First-principles data

We ran r2SCAN on LaAuTe2 (Pnnm) and found that its enthalpy of formation is -1.15 eV atom⁻¹. We ran optB86b-vdW on ScCo2In (Fm-3m) and found that its N(E) within ~0.2 eV of E_F is 0.451 states/eV per atom, its average Fermi velocity is 2.778 10⁵ m/s, its arithmetic mean of the Voigt and Reuss shear moduli is 78.59 GPa, its E_Hill is 199.4 GPa, its C11 is 228.6 GPa and its C12 is 101.2 GPa. We ran rev-vdW-DF2 on TiMnPb (P63/mmc) (remark: doubtful: it includes the strain energy of another functional's geometry) and found that its enthalpy of formation is 0.17 eV atom⁻¹. When CaCd3Zn (I4mm) is calculated with PBEsol, the N(E) within ~0.2 eV of E_F is 0.467 states/eV per atom, the directionally averaged bare plasma frequency is 6.924 eV, the intraband plasma frequency ω_p (E ∥ ab) is 6.895 eV, the mean ρ_0 × λ over crystal directions is 9.895 10⁻¹⁶ Ω m², the in-plane ρλ product is 9.845 10⁻¹⁶ Ω m² and the c-axis resistivity scaling figure of merit (ρ_0λ) is 9.996 10⁻¹⁶ Ω m². We ran PBEsol on La2Al3Ge (Pmm2) and found that its enthalpy of formation is -0.59 eV atom⁻¹. We ran PET-OMAD-S+D3(BJ) (machine-learned potential) on AlInSbBi (Pmm2) and found that its B_0 is 47 GPa. When CaNi2P2 (I4/mmm) is calculated with PET-OMAD-S (machine-learned potential), the cell volume per atom is 13.8 Å3/atom. We ran r2SCAN-L on GaPSSe3 (P1) and found that its harmonic mean of the directional hole effective masses is 0.765 mₑ.